DFT results

* Y₂MgCBi in P4/mmm, #123: r2SCAN worst-axis ρ_0λ 23.7 ×10⁻¹⁶ Ω m²
* rhombohedral KIO₃: r2SCAN electron effective mass for density of states calculations 0.89 mₑ, effective density of states at the conduction band edge at room temperature 2.1e+19 cm^-3, energy distance from the lowest conduction band to the next 0.00 eV, effective mass (holes) 0.80 mₑ, hole DOS mass m_dh 0.77 mₑ, effective valence band density of states (300 K) 1.7e+19 cm^-3
* PtZnGa in P4₂/mmc, #131: r2SCAN V/N 17.2 Å³ per atom
* MgCo₂Sn₄ in R3̄m, #166: r2SCAN real part ε_1 of the complex permittivity for 633 nm light 2.3, imaginary part of the dielectric constant at a wavelength of 633 nm 14
* CuFeIO₆ in Pc, #7: r2SCAN nearest-neighbour I–O distance 1.87 Å, nearest-neighbour Cu–O distance 1.94 Å, nearest-neighbour Fe–O distance 1.96 Å
* BaPm2F8 in C2/m: r²SCAN shifted to the HSE06 gap long-wavelength refractive index 1.55, high-frequency dielectric constant 2.41, n(589 nm) 1.56, optical anisotropy Δn in the long-wavelength limit 0.023, optical anisotropy Δn (589 nm) 0.024, V_d 95
* Hg in P6/mmm, #191: r2SCAN distance between nearest mercury atoms 3.14 Å
* Ag₂NiScF₇ in Imm2, #44: r²SCAN+U average partial charge on silver by Bader partitioning 0.81 e, average partial charge on nickel by Bader partitioning 1.51 e, average partial charge on scandium by Bader partitioning 2.25 e, average partial charge on fluorine by Bader partitioning -0.77 e
* Zr5IrCu4 in P4/mmm: r2SCAN shear modulus of elasticity 37.6 GPa, tensile modulus 103 GPa, Poisson's ratio (μ) 0.37, theoretical density 8.59 g/cc, bulk modulus 137 GPa, universal elastic anisotropy (A_U) 0.87
* Ac₂SeF₄ in R3̄m, #166: r²SCAN shifted to the HSE06 gap refractive index for 589 nm light polarised normal to the c axis 1.99, real part of the refractive index for E ∥ c at 589 nm 1.98
* Y₂GaSb in Cmcm, #63: r²SCAN+rVV10 ε_2 at 0.5 eV excluding the intraband (Drude) term 12, ε_2 at 0.75 eV excluding the intraband (Drude) term 16, ε_2 at 1 eV excluding the intraband (Drude) term 15, ε_2 at 1.25 eV excluding the intraband (Drude) term 14, ε_2 at 1.5 eV excluding the intraband (Drude) term 14, ε_2 at 2 eV excluding the intraband (Drude) term 14
* RbGeIO6 in P312: r²SCAN + spin-orbit coupling spin-orbit-induced spin splitting in the valence band 9 meV, magnitude of the conduction-band spin splitting 0.00 meV
* Rb₃CuCd₂F₉ in C2/m, #12: r2SCAN E_hull 12 meV per atom, E_coh per atom 3.67 eV atom⁻¹, theoretical density 4.98 g/cc
* HfB in Cmcm, #63: r2SCAN real part ε_1 of the complex permittivity for 633 nm light 5.0, imaginary part of the dielectric constant at a wavelength of 633 nm 17
* Sc2Co3Sn in P63/mmc: r2SCAN average partial charge on scandium by Bader partitioning 1.48 e, average partial charge on cobalt by Bader partitioning -0.69 e, average partial charge on tin by Bader partitioning -0.90 e
* LiRhGa₅ in P4/mmm, #123: r2SCAN ω_p 5.66 eV, root-mean-square Fermi velocity 7.55 ×10⁵ m/s, ρ_0 × λ 12.6 ×10⁻¹⁶ Ω m², minimum plasma energy ħω_p 5.49 eV, Drude plasma energy (maximum over directions) 5.99 eV, ρλ product along the best axis 11.1 ×10⁻¹⁶ Ω m²